DFT results

- CoSi (P213), randomly placed interstitial N atoms, 6.2 per 100 lattice sites: r²SCAN on PBEsol geometries (remark: run without spin, though such a defect may be magnetic) estimated relative weight of Co states in the Fermi-level PDOS 93 %, estimated relative weight of Si states in the Fermi-level PDOS 5 %, estimated relative weight of N states in the Fermi-level PDOS 2 %
- van der Waals stack of two oppositely oriented HfSe2 monolayers in the AbC AcB arrangement, compressive normal stress of 8 GPa across the layers, letters run bottom to top, capital letters denote anions: HSE06 on r²SCAN+rVV10 geometries (remark: not checked against measurements) absolute Γ-point VBM position (referenced to the vacuum above) -6.035 eV, contribution of layer 1 from the bottom to the valence band maximum 59 %, contribution of layer 2 from the bottom to the valence band maximum 41 %, EC(M) − E_vac,top -4.809 eV, CBM weight on layer 1 from the bottom 42 %, CBM weight on layer 2 from the bottom 58 %
- reaction SiH2I2(a) → SiH2I(a) + I(a) on IrSi(011), Si termination, b < a < c axis convention: RPBE//rev-vdW-DF2 (remark: it probably has a faster way to split; the saddle is mainly another motion than the bond's breaking; further bonds break past the saddle; the reactant is unbound in this method, so this means little) energy barrier for the surface reaction from the adsorbed initial state 0.12 eV
- single Pb atom on freestanding pristine monolayer WS2 in the 1H phase: HSE06+rVV10 on r²SCAN+rVV10 geometries (remark: the same calculation in r2SCAN+rVV10 missed its lab check) binding energy at the most stable site, relative to the free atom (positive = bound) 0.94 eV, penetration transition-state energy vs. free atom 6.92 eV
- wurtzite GaN (P63mc), P on N's site next to a vacancy of N, in its lowest form at each charge: DD-r²SCAN (remark: not checked against measurements) lowest diagonal component of the elastic dipole tensor in its principal axes, for charge state -1 and a Fermi level at the valence band edge (positive if it swells the crystal) 5.5 eV, middle eigenvalue of the elastic dipole tensor, charge state -1, EF at the valence band maximum (positive for lattice expansion) 12.4 eV, largest elastic dipole eigenvalue at charge -1, Fermi energy at the valence-band maximum (positive if the lattice expands) 30.7 eV
- alpha-quartz silica, As(Si), charge +1, atom: Si with 4 O at 1.60 to 1.68 Å, 3.1 Å from the defect: PBEsol ΔSCF on r²SCAN geometries (remark: such values missed their lab check; the frozen core may make Si's shifts 10 to 20% too large) Si 2p core-level binding energy shift from the defect-free crystal 1.17 eV
- clean Si(111)-2×2 with adatoms, band of the Si-Si stretch of SiH3 bonded to Si (mixed with the motion of the slab's own bonds; one mode per cell) at the reacting site after the step SiH4(g) → SiH3* + H* (at an adatom and the nearest rest atom (bare Si and bare Si)), computational cell 1.5 nm² in area: PBEsol (remark: not checked against measurements; the product may have lower forms) IIR per cell (E ⊥ surface) 0.1 km/mol
- amorphous 1:2:1 indium-gallium-zinc oxide, Ga atom (with a share of the trapped electrons; neighbours O at 1.88, 1.90 and 1.94 Å; nearest metal Ga at 2.52 Å; 1.66 Å from the defect) at an O vacancy (charge 0; the missing O was bonded to 3 Ga; nearest metals Ga at 1.5 Å, Ga at 1.7 Å, Ga at 2.6 Å, Ga at 3.4 Å and Zn at 3.4 Å): HSE06 ΔSCF on r²SCAN geometries (remark: not checked against measurements; a learned potential made the glass) ΔBE(Ga 2p) relative to the Ga mean in the defect-free film -0.26 eV
- AlHF2/CoAl(110) with mixed Al/Co termination: r²SCAN+rVV10//rev-vdW-DF2 (remark: the same calculation in rev-vdW-DF2 missed its lab check on binding energies; the slab's lower magnetic state isn't used) ΔG_ads (harmonic approximation, 200 °C, 10 Pa) -1.78 eV, ΔG_ads (harmonic approximation, 300 °C, 10 Pa) -1.52 eV, ΔG_ads (harmonic approximation, 400 °C, 10 Pa) -1.27 eV
- RuAl (ruthenium aluminide) (Pm-3m, No. 221), germanium on a ruthenium site at an antiphase domain boundary lying on (112), shift vector 1/2[11-1], laterally offset from the ideal fault structure: r2SCAN (remark: not checked against measurements; may be too low, as whole planes slid) E_seg at the site nearest the fault plane, negative for binding -0.774 eV
- a-Ga-Zn-O (cation ratio Ga:Zn = 2:1), 11 O atoms (those within 4 Å of the defect) at an O vacancy holding one H (charge +1; as H on metal; the missing O was bonded to 2 Ga and 2 Zn; nearest metals Ga at 1.8 Å, Zn at 2.1 Å, Ga at 2.4 Å, Zn at 2.6 Å and Ga at 3.4 Å): r2SCAN (remark: not checked against measurements; a learned potential made the glass; without the cell's charged background, about 0.2 eV higher per unit of positive charge) mean initial-state chemical shift in O 1s binding energy with respect to the same sites in the defect-free host 0.07 eV
- substrate-free HfO2 film with a thickness of 12 cation layers, cut parallel to the (001) plane of the polar Pca21 crystal, polar along c, 1×2 lateral cell, O²⁻ excess on the positive face and equal deficit on the negative face, each 1 per 52 Å²: r²SCAN+rVV10 (remark: not checked against measurements) longitudinal surface stress along the 5.01 Å edge of the surface cell (negative if compressive) 0.34 N/m, surface stress τ transverse to the 5.01 Å unit-cell edge (τ > 0 tensile) 2.03 N/m, absolute value of the shear surface stress τxy with x parallel to the 5.01 Å lattice vector 1.57 N/m
- gas-phase dissociative ionization e⁻ + SiMe2(SMe) → SiMe(SMe) + CH3⁺ + 2 e⁻: ωB97M-V//ωB97X-D3(BJ) (remark: not checked against measurements) thermochemical reaction threshold ΔE(0 K) 11.78 eV
- CH3F_ads → CH3_ads + F_ads on silicon-terminated NiSi2(111): r²SCAN+rVV10//rev-vdW-DF2 (remark: the same calculation in rev-vdW-DF2 missed its lab check; a structure isn't fully relaxed) energy barrier for the surface reaction from the adsorbed initial state 0.58 eV, transition-state energy relative to the gas-phase reactant 0.40 eV
- P at the Σ = 5 (310)[001] symmetric tilt grain boundary in bcc Mo, interstitial, 3.19 solute atoms/nm²: r²SCAN + Landauer transport (remark: this method missed its lab check on pure metals' clean boundaries; the solute changed the boundary's structure; may not be converged) segregation-induced change in GB specific resistance 0.142 fΩ m², specific resistance 0.810 fΩ m², average electron reflection coefficient 49.9 %, area-normalised Landauer conductance, G/A 0.6152 ×10¹⁵ S/m²
- Ta (tantalum) (Im-3m, No. 229), relaxed [111] tensile loading at a fixed hydrostatic pressure of −2 GPa, stress and strain measured from equilibrium at that pressure: r2SCAN (remark: the structure may change to another form before the highest stress) minimum phonon frequency over q-points commensurate with a small supercell at a tensile strain of 10% (excluding acoustic modes at Γ, imaginary given as negative) 0.54 THz, minimum phonon frequency over q-points commensurate with a small supercell at a tensile strain of 17.5% (excluding acoustic modes at Γ, imaginary given as negative) 0.96 THz
- F-terminated β-Ga2O3(010) (11.6 F/nm²), reaction Ga(CH3COO)3* → Ga vacancy + Ga(CH3COO)3(g) at a top Ga atom (originally bonded to 3 F and 2 O), periodic surface cell, 1.37 nm² in area: RPBE//r²SCAN+rVV10 (remark: not checked against measurements; a state may be metastable; the surface is metastable, as it has a lower form) energy to desorb the etch product 1.55 eV
- amorphous Al2O3 with 7.2 OH per nm², reaction WF6 → WF5* + F* at a full inhibitor layer of aniline (bound by aniline + OH* → C6H6N* + H2O; 4.5 per nm²), 1.11 nm² cell: r²SCAN+rVV10 (remark: one patch of a glass that a learned potential made; the slab has a lower form) Bader atomic charge of the Al atom taking part in the reaction, at the transition state 2.60 e, Bader atomic charge of the O atom taking part in the reaction, at the transition state -1.46 e, Bader atomic charge of the W atom taking part in the reaction, at the transition state 3.17 e, Bader atomic charge of the F atom taking part in the reaction, at the transition state -0.86 e
- L12 Al3Zr(111) with one adsorbed C atom per cell, 116 Å² surface cell: LAK + Boltzmann transport (remark: the same calculation in r2SCAN missed its lab check on pure metals; a wider cell would probably scatter more) diffuse scattering fraction 1 - p (0 for specular scattering) 0.622, slope of film resistivity versus inverse thickness per surface, thick-film limit 10.93 μΩ cm nm, cross section for diffuse scattering per defect 15.3 Å², Δ(ρt)/nd with nd in nm⁻² (clean surface as reference) 2.70 μΩ cm nm
- Pca2₁ ZrO2 with 6.25% Al on cation sites, compensated by vacancies on 1.56% of O sites, film constrained in plane to the (001) net of the polar phase, biaxially strained by +1%, own lowest-energy orientation, alloy modeled by one Zr30Al2O63 SQS: r²SCAN+rVV10 (remark: not checked against measurements) shortest pseudocubic lattice parameter 5.019 angstrom, intermediate-length cell edge in the pseudocubic setting 5.094 angstrom, longest pseudocubic lattice constant 5.309 angstrom
- AlN(0001) with every outermost Al singly capped (NH2:NH3 = 3:1), following NH2 → Cl ligand exchange at 1.0 nm⁻², periodic surface cell, 1.00 nm² in area: r²SCAN+rVV10 (remark: from a provisional projection; the polar slab has an unscreened field) ⟨ICOHP⟩ of intact Al–N back bonds, before modification, surface Al sites taking up 1 added Cl -5.57 eV, ⟨ICOHP⟩ of intact Al–N backbonds, after modification, surface Al with 1 added Cl -5.77 eV
- PF3 neutral loss (Mo(CO)(PF3)⁻ → Mo(CO)⁻, gas phase): ωB97M-V//ωB97X-D3(BJ) (remark: not checked against measurements; a ground state's spin is unsure; spin-contaminated) dissociation energy at 0 K 1.94 eV
- SiO2 on 3C-SiC(001), Si atom (bonded to 4 C at 1.88 to 1.89 Å; 7.2 Å into the 3C-SiC from the interface) in a stack: HSE06 (remark: one small model of the interface) q_IAO(Si) in the ground state 1.05 e
- am-InGaZnO4, O atom (bonded to 1 Ga and 3 Zn; 3.02 Å from the defect) at an O vacancy holding one H (charge -1; as H on metal; the missing O was bonded to 1 Ga and 2 Zn; nearest metals Ga at 1.7 Å, Zn at 1.9 Å, Zn at 2.1 Å, Ga at 3.2 Å and Ga at 3.6 Å): LAK on r²SCAN geometries (remark: such values missed their lab check; a learned potential made the glass; it may ionize in a larger cell; metals trap two of the electrons, and in HSE06 such forms are almost never as stable as charge +1; the sign means little, as η is near 1) ¹⁷O quadrupole coupling constant (C_Q) -2.96 MHz